Compound; Space group; Case; Method; Result
BiSbTe₃; P3m1, No. 156; -; r2SCAN+rVV10; "crystal density 6.87 g cm⁻³; formation energy with respect to competing phases 7 meV per atom; E_coh 2.76 eV/atom"
Zr₂CdO; P6₃/mmc, No. 194; -; r²SCAN; "crystal density 7.43 g cm⁻³; formation energy with respect to competing phases 170 meV per atom; E_coh 5.18 eV/atom; DOS at E_F 0.43 per eV per atom"
TiSiO₄; Pnma, No. 62; -; r²SCAN; "crystal density 1.71 g cm⁻³; E_coh 6.53 eV/atom"
HfPd₆SnH; P4mm, No. 99; without spin polarization; r²SCAN; "crystal density 11.96 g cm⁻³; E_coh 4.65 eV/atom; DOS at E_F 0.321 per eV per atom"
Cs₄RbBiNbO₃; P2₁/c, No. 14; -; r2SCAN+rVV10; "crystal density 4.36 g cm⁻³; formation energy with respect to competing phases 75 meV per atom; E_coh 3.76 eV/atom"
Zr2CdN; P63/mmc; -; GGA-PBEsol; "crystal density 7.51 g cm⁻³; formation energy with respect to competing phases -4 meV per atom; DOS at E_F 0.41 per eV per atom"
InCrNbO₇; P3̄, No. 147; -; r2SCAN+rVV10; "crystal density 4.65 g cm⁻³; formation energy with respect to competing phases 64 meV per atom; E_coh 5.47 eV/atom"
CsNd12Te14; Pmm2; -; r2SCAN+rVV10; "crystal density 6.33 g cm⁻³; formation energy with respect to competing phases 27 meV per atom; DOS at E_F 0.46 per eV per atom"